First-principles data

r²SCAN gives FeMnSi2(102) (P2_1) a work function of 4.46 eV.
the study of doping limits (r2SCAN, against HSE06's band edges) gives ordered Hg0.25Zn0.75Te (I-42m) a p-type doping limit above the valence-band top of -0.45 eV and a n-type doping limit below the conduction-band bottom of 0.29 eV.
r2SCAN, from the Fermi surface gives hexagonal Laves phase Be2Mo a mean plasma frequency of 3.75 eV.
r2SCANh gives LiO28SV7Zn7 (P1) a net magnetic moment of 0.00 μB/atom.